Within transition-state theory on optB88-vdW//r²SCAN+rVV10 (no better than guessing on published processes), the initial uptake of methoxo(methyl)bis(methylcyclopentadienyl)hafnium after the inhibitor (dimethylamino)trimethylsilane (100 Pa; a layer with a one-molecule gap in each cell wherever it stays) on bare W(110) vs. a-SiO2 (4.1 OH/nm²) (at 10 Pa precursor) (remark: r2SCAN+rVV10 missed its lab check on sticking probabilities; first steps on ideal surfaces, not a film's selectivity; one patch of a glass that a learned potential made; the limits are for a further step that takes 1 s or no time; the reference surface relaxed to a lower form; the slab has a lower form; this approach missed its lab check on selectivity; uptake on SiO2 may be too high; uptake on W(110) is rough) is found to have a lower limit of log10 of the uptake rate on W(110) over that on SiO2 (150 °C) of 4.0, a lower limit of log10 of the uptake rate on W(110) over that on SiO2 (250 °C) of 0.0, a upper limit of log10 of the uptake rate on W(110) over that on SiO2 (150 °C) of 5.1 and a upper limit of log10 of the uptake rate on W(110) over that on SiO2 (250 °C) of 4.9.